Simulation summary

[ωB97X-D3(BJ)] protonolysis reaction WCl₄I₂(g) + HI(g) → WCl₃I₃(g) + HCl(g): bond length r(W–Cl) (reactant 1, reacting bond) = 2.28 Å, Mayer bond order of the first reactant's reacting tungsten–chlorine bond = 1.16, net charge on the W atom in reactant 1 by Hirshfeld partitioning = 0.48 e, separation between the H and I atoms of the second reactant's reacting bond = 1.61 Å, Mayer's bond order for the reacting hydrogen-iodine bond in the second-listed reactant = 0.99
[ωB97X-D3(BJ)] the reactant complex of the gas-phase ligand exchange WH(O)2Cl + BH3 → WH2(O)2 + BH2Cl, singlet: r_W–Cl (bond cleaved in the reaction) = 2.27 Å, Mayer bond index of the W-Cl bond that the reaction cleaves = 1.10, r_B–H (bond cleaved in the reaction) = 1.24 Å, Mayer bond index of the B-H bond that the reaction cleaves = 0.76, W-H bond distance (bond that forms during the reaction) = 2.14 Å, Mayer bond order of the new W–H bond made by the reaction = 0.18
[ωB97X-D3(BJ)] the gas-phase protolysis WCl5 + CH3C(O)OH → W(CH3C(O)O)Cl4 + HCl: bond length r(W–Cl) (reactant 1, reacting bond) = 2.30 Å, Mayer bond order of the first reactant's reacting tungsten–chlorine bond = 1.10, net charge on the W atom in reactant 1 by Hirshfeld partitioning = 0.51 e, separation between the H and O atoms of the second reactant's reacting bond = 0.97 Å, Mayer's bond order for the reacting hydrogen-oxygen bond in the second-listed reactant = 0.95